optB88-vdW//r²SCAN+rVV10 predicts that the reaction O-H* + Ru(acac)3 → O-Ru(acac)2* + Hacac (Ru(acac)3 = tris(acetylacetonato)ruthenium) on β-Si<sub>3</sub>N<sub>4</sub>(0001) with 6.0 OH/nm² and 6.0 NH/nm² (supercell area of 1.50 nm²) (remark: not checked against measurements; the slab has a lower form) has a reaction energy with the products still adsorbed, referenced to the separated reactants of -1.12 eV, a ΔE<sub>r</sub> for non-interacting reactants going to non-interacting products of 0.31 eV and an E<sub>des</sub> of the gaseous product of 1.43 eV.
rev-vdW-DF2//r²SCAN+rVV10 predicts that the reaction O-H* + Ru(EtCp)2 → O-Ru(EtCp)* + EtCpH (Ru(EtCp)2 = bis(ethylcyclopentadienyl)ruthenium) at a full inhibitor layer of butyl(dimethylamino)dimethylsilane (bound by SiMe2(nBu)(NMe2) + H* → SiC6H15* + C2H7N; 2.1 per nm²) on amorphous SiO<sub>2</sub> surface with an OH density of 4.1 nm⁻² (supercell area of 1.45 nm²) (remark: not checked against measurements; one patch of a glass that a learned potential made; the separated products may be too high; the slab has a lower form) has a ΔE<sub>r</sub> for non-interacting reactants going to non-interacting products of 2.31 eV.
optB88-vdW//rev-vdW-DF2 predicts that the reaction W((CH3)3CN)2(N(CH3)2)2* → W((CH3)3CN)2(CH3NCH2)(N(CH3)2)* + H* on Si-terminated tetragonal WSi2(112) (remark: this method puts whole depositions too far uphill) has a reaction energy for separately adsorbed reactants and products of -0.36 eV.
r²SCAN+rVV10//rev-vdW-DF2 predicts that the reaction Mo(cyclo[C(CHCH3)CHCHCHCH])(EtCp)* → Mo(EtCp)* + cyclo[C(CHCH3)CHCHCHCH]* on Mo(110) (remark: this method puts whole depositions too far uphill) has a reaction energy for separately adsorbed reactants and products of -0.16 eV.
rev-vdW-DF2//r²SCAN+rVV10 gives the reaction C6H6N* + H2O → aniline + OH* at a full inhibitor layer of aniline (bound by aniline + OH* → C6H6N* + H2O; 4.5 per nm²) on amorphous Al<sub>2</sub>O<sub>3</sub> surface with an OH density of 7.2 nm⁻² (supercell area of 1.11 nm²) (remark: r2SCAN+rVV10 missed its lab check on layers' densities and losses; one patch of a glass that a learned potential made; the slab has a lower form) a reaction energy with the products still adsorbed, referenced to the separated reactants of -0.61 eV, a ΔE<sub>r</sub> for non-interacting reactants going to non-interacting products of -0.22 eV and an E<sub>des</sub> of the gaseous product of 0.39 eV.
optB88-vdW//rev-vdW-DF2 gives the elementary step *Al(CH<sub>3</sub>CH(CH<sub>2</sub>)CH<sub>3</sub>)2Cl → *Al(CH<sub>3</sub>CH(CH<sub>2</sub>)CH<sub>3</sub>)Cl + *CH<sub>3</sub>CH(CH<sub>2</sub>)CH<sub>3</sub> over the Al–Co-terminated CoAl (110) facet (remark: this method puts whole depositions too far uphill) a reaction energy for separately adsorbed reactants and products of -0.26 eV.
r²SCAN+rVV10 gives the reaction MoCl5 → MoCl4* + Cl* at a full inhibitor layer of (dimethylamino)trimethylsilane (bound by SiMe3(NMe2) → SiC3H9* + C2H6N*; 1.3 per nm²) on clean C54-TiSi<sub>2</sub>(001) surface (supercell area of 1.57 nm²) (remark: not checked against measurements; other bonds change too; the slab has a lower form) a reaction energy with the products still adsorbed, referenced to the separated reactants of -6.24 eV.
optB88-vdW//rev-vdW-DF2 predicts that the reaction IrO(Cp)* → IrO* + (Cp)* on Ir(111) (remark: this method puts whole depositions too far uphill) has a reaction energy for separately adsorbed reactants and products of -0.58 eV.
r²SCAN+rVV10 gives the reaction Si (second layer) + Ge (top layer) → Si (top layer) + Ge (second layer) (direct exchange between the top two layers; the two bonded atoms swap places directly, with no adatom or vacancy to help) on clean Si(001)-(2×1) with its surface layer replaced by Ge (surface supercell of 2.36 nm²) (remark: not checked against measurements) a ΔE<sub>rxn</sub> of 0.34 eV and a reaction energy to the product, at the best site found of 0.19 eV.
HSE06-D3(BJ)//r²SCAN+rVV10 gives the reaction Si (adatom) + Sb (top layer) → Si (top layer) + Sb (adatom) (an adatom's exchange into the top layer) on clean Si(001)-(2×1) with its surface layer replaced by Sb (surface supercell of 2.36 nm²) (remark: not checked against measurements) a ΔE<sub>rxn</sub> of -0.19 eV and a reaction energy to the product, at the best site found of -0.32 eV.
r²SCAN+rVV10 gives the reaction OH* + MeSO3H → O3SMe* + H2O (surface group's replacement) on hydroxylated m-HfO<sub>2</sub>(-111) with 2.3 terminal and 2.3 bridging OH groups per nm² (surface supercell of 1.31 nm²) (remark: not checked against measurements) an energy change on going from the separated reactants to the separated products of -1.29 eV, an energy change from the separated reactants to the separated products, at the energetically preferred site found of -1.72 eV, an E<sub>rxn</sub> with the gaseous product still adsorbed, relative to the separated reactants of -2.62 eV and a desorption energy of the gas-phase product of 1.33 eV.
r²SCAN+rVV10 gives the reaction Ru(EtCp)(NC4H4) → Ru(EtCp)* + NC4H4* (Ru(EtCp)(NC4H4) = (ethylcyclopentadienyl)(pyrrolyl)ruthenium) at a full inhibitor layer of bis(dimethylamino)dimethylsilane (bound by SiMe2(NMe2)2 → SiC6H17N2* + ½ H2; 1.9 per nm²), less one molecule per cell, on bare Ru(0001) (1.57 nm² cell) (remark: not checked against measurements) a reaction energy with the products still adsorbed, referenced to the separated reactants of -2.58 eV.
optB88-vdW//rev-vdW-DF2 gives the reaction TaNF3* → TaNF2* + F* on N-terminated ε-TaN(10-11) (remark: this method puts whole depositions too far uphill) a reaction energy for separately adsorbed reactants and products of -0.55 eV.
rev-vdW-DF2 predicts that the reaction CH3CH2C* → CH3CHC* + H* on Ni(111) (remark: not checked against measurements) has a reaction energy for separately adsorbed reactants and products of 0.11 eV.
ωB97M-V//r²SCAN+rVV10 predicts that the reaction O-H* + Hf(OtBu)4 → O-Hf(OtBu)3* + tBuOH (Hf(OtBu)4 = tetrakis(tert-butoxo)hafnium) on amorphous WO<sub>3</sub> with 4.1 × 10¹⁴ OH/cm² (model of W native oxide) (supercell area of 1.46 nm²) (remark: not checked against measurements; one patch of a glass that a learned potential made) has a reaction energy with the products still adsorbed, referenced to the separated reactants of -2.18 eV, a ΔE<sub>r</sub> for non-interacting reactants going to non-interacting products of -0.92 eV and an E<sub>des</sub> of the gaseous product of 1.26 eV.
r²SCAN+rVV10 predicts that the reaction Si-H* + HfCp(NMe2)3 → Si-Hf(C5H5)(NMe2)2* + HNMe2 (HfCp(NMe2)3 = (cyclopentadienyl)tris(dimethylamido)hafnium) on Si(100)-2×1:H, with a single H on every dimer atom (supercell area of 1.18 nm²) (remark: not checked against measurements) has a reaction energy with the products still adsorbed, referenced to the separated reactants of -0.53 eV, a ΔE<sub>r</sub> for non-interacting reactants going to non-interacting products of -0.13 eV and an E<sub>des</sub> of the gaseous product of 0.40 eV.